Calculations on InGa3Sb3As [R3m] (-1% uniaxial strain along [11-20]) with GGA-PBEsol yield an energy relative to the unstrained cell of 0.731 meV/atom and a uniaxial stress, positive in tension of -0.793 GPa.
With GGA-PBEsol, we obtain for monoclinic barium orthosilicate [P21/m] ((100) plane strained biaxially by -1.2%) an energy relative to the unstrained cell of 1.552 meV/atom and a mean in-plane stress, positive in tension of -1.079 GPa.
Calculations on rhombohedral Ba-Rh-Zn compound Ba2Rh2Zn [R-3m] ((10-10) in-plane biaxial strain of +1.6%, no out-of-plane cell relaxation) with PET-OMat-S (machine-learned potential) yield an energy relative to the unstrained cell of 1.810 meV/atom and a mean in-plane stress, positive in tension of 0.462 GPa.
Calculations on Hf2Ti2PdCu [Cmmm] (-1.2% biaxial strain in the (001) plane) with CHGNet 0.3.0 (machine-learned potential) (remark: doubtful: it relaxed to a cell whose proportions differ from the given one's by over 8%) yield an energy relative to the unstrained cell of 0.989 meV/atom and a mean in-plane stress, positive in tension of -0.734 GPa.
With r2SCAN meta-GGA, we obtain for Gd2S3-type yttrium oxide ((001) plane strained biaxially by +0.8%) an energy relative to the unstrained cell of 1.518 meV/atom and a mean in-plane stress, positive in tension of 2.369 GPa.
With HSE06 hybrid DFT, we obtain for hexagonal CaRh3Ge2 (calcium rhodium germanide) [P6/mmm] (-2% [0001] uniaxial strain) an energy relative to the unstrained cell of 4.476 meV/atom and a uniaxial stress, positive in tension of -4.077 GPa.
Calculations on scheelite lutetium orthovanadate ((110) plane strained biaxially by -2.4%) with GGA-PBEsol yield an energy relative to the unstrained cell of 8.825 meV/atom and a mean in-plane stress, positive in tension of -4.825 GPa.
With r2SCAN meta-GGA, we obtain for ruthenium ((0001) plane strained biaxially by -1.6%) (remark: doubtful) an energy relative to the unstrained cell of 15.82 meV/atom.
With GGA-PBEsol, we obtain for LaIn2BiSe4 [P2/m] (+2.4% biaxial strain in the (010) plane, other dimensions held) an energy relative to the unstrained cell of 8.879 meV/atom and a mean in-plane stress, positive in tension of 1.969 GPa.
With GGA-PBEsol, we obtain for chalcopyrite AgInSe2 [I-42d] (+1% biaxial strain in the (110) plane, other dimensions held) an energy relative to the unstrained cell of 1.938 meV/atom and a mean in-plane stress, positive in tension of 1.149 GPa.
With MACE-MPA-0 (machine-learned potential), we obtain for rhombohedral LiIr2AgO6 (lithium iridium silver oxide) [R3] (+1% [11-20] uniaxial strain) an energy relative to the unstrained cell of 0.451 meV/atom and a uniaxial stress, positive in tension of 1.336 GPa.
Calculations on tetragonal Nb-W compound NbW7 [P4/mmm] (+2.4% [110] uniaxial strain) with GFN1-xTB (tight binding) yield an energy relative to the unstrained cell of 8.435 meV/atom and a uniaxial stress, positive in tension of 6.500 GPa.